| compound | symmetry | case | theory | V/N [Å³ per atom] |
|---|---|---|---|---|
| GeZr$_{4}$O$_{10}$ | I4/mmm | under 4 GPa pressure | PBEsol | 10.4 |
| Mg2ZnS3 | Immm | - | PBE | 17.5 |